Computed values

* second intermediate in the aqueous cleavage of the Si-O bond of SiF3-OSi(OSiH3)3 (a cluster model of SiO2) by acid hydrolysis with H3O⁺, 3 further explicit waters, etchant at 1 mol/L, associative path; at this point: adduct: B3LYP-D4/C-PCM Si-O bond distance (bond to the leaving group) 1.650 Å